First-principles data

At the r2SCAN level, tetragonal NbRuO4 in I41md shows a lattice parameter a of 6.793 angstrom, a cell parameter along the c axis of 5.811 angstrom, a ρ of 6.391 g/cm^3, an average nearest-neighbor distance of 1.968 angstrom and a separation of the closest pair of atoms of 1.929 angstrom. At the mBEEF level, the orthorhombic CoFe3Mn (110) surface in Imm2 (d_slab = 7.9 Å) (remark: doubtful) shows a workfunction of 4.8 eV. According to r2SCAN, the point defect Ti_i (q = 0) in hexagonal TiHfAsP in P63mc (relative to the pure elements, supercell of 32 atoms) has an E_form of 2.0 eV. According to HSE06, the point defect Vac_Br (q = 0) (site 2 of 2) in tetragonal Cs2AsBr5 in I4mm (relative to the pure elements, supercell of 32 atoms) (remark: doubtful: it includes the strain energy of another functional's geometry) has an E_form of 1.5 eV. According to MS-PBEl, the (0001) surface of NbNi3 in P63/mmc (8.5 Å film) (remark: doubtful: it includes the strain energy of another functional's geometry) has an E_surf of 2.3 J m⁻². According to OFR2, Al substituting for Hg in Ag3Hg in Pm-3m (1 in 8) has an electronic density of states near the Fermi level (within about 0.4 eV) of 0.276 states/eV per atom. At the MACE-MPA-0 (machine-learned potential) level, tetragonal TlLi2I2Cl in I-42m shows a volume of 32 Å^3/atom. According to PBEsol, monoclinic Sn2Cd4Se3S5 in Pm has a heat of formation of -0.5 eV per atom. At the HISS level, a sheet of orthorhombic AlInS3 in Cmc21 (number of layers: 3) shows a computed electronic band gap of 3.7 eV. According to rVV10, a neutral S-on-Te antisite in MoVS3Te in P-6m2 (36-atom cell, from the pure elements) has an E_form of -1.6 eV. According to HSE06, the point defect Br_I in a sheet of NbO2I (dopant: Br, 25%) (remark: doubtful) has an ionization potential (IP) of 6.6 eV. According to SOGGA, the tetragonal Zn4Pt5Sc (101) surface in P4/mmm (d_slab = 11.4 Å) has a workfunction of 4.5 eV. At the optPBE-vdW level, orthorhombic MoKCs2Br3Cl3 in Fmm2 shows a computed electronic band gap of 1.4 eV. At the PBEsol+DMFT level, the point defect Mo_Sn in stannite-type SnHgCu2Te4 (1 in every 4 substituted) shows a long-time d-shell moment in the paramagnet (maximum over sites) of 1.513 μ_B and a highest instantaneous on-site magnetic moment of the d electrons of 2.233 μ_B. At the HSE06 level, the (100) surface of AlNbO4 in I41md (9.7 Å film) shows an E_surf of 1.0 J m⁻². According to HSE06, the point defect Vac_Pd (q = 0) (9-fold site) in triclinic Bi2Pd2Sr in P-1 (relative to the pure elements, supercell of 30 atoms) (remark: doubtful: it includes the strain energy of another functional's geometry) has an E_form of 1.3 eV. At the LDA level, trigonal ReMo3S4Se4 in P3m1 shows an electronic density of states near the Fermi level (within about 0.4 eV) of 0.342 states/eV per atom. At the r2SCAN level, the point defect Si_Ag in chalcopyrite silver indium selenide (1 in every 10 substituted) shows a lattice parameter a of 6.214 angstrom, a cell parameter along the c axis of 11.72 angstrom, a mean distance between the dopant and its 4 nearest neighbours of 2.653 angstrom and a per-atom volume change ΔV/V0 of 0.782 %. At the HSE06 level, a neutral Au vacancy in PdAu2Zn2 in R-3m (35-atom cell, from the pure elements) (remark: doubtful: it includes the strain energy of another functional's geometry) shows an E_form of 0.6 eV. According to MACE-MPA-0 (machine-learned potential), the (110) surface of Co4Zn in I4/m (11.8 Å film) has an E_surf of 2.3 J m⁻². At the vdW-DF3-opt1 level, the point defect Vac_As (q = 0) (site 1 of 3) in monoclinic Al5InN3As3 in Cm (36-atom simulation cell) shows a computed E_gap (HOMO-LUMO) of 0.000 eV. At the HSE06 level, monoclinic CoMn2S2O4 in Cm shows a net magnetization of 0.6 μB per atom. At the MACE-MPA-0 (machine-learned potential) level, the (010) surface of Zr2Mo3Si4 in P21/c (10.1 Å film) shows an E_surf of 2.4 J m⁻². According to LAK, tetragonal ZnBeGe2As4 in I-4 has a computed largest energy gap near the Fermi level of 1.188 eV and a computed E_gap (HOMO-LUMO) of 1.188 eV.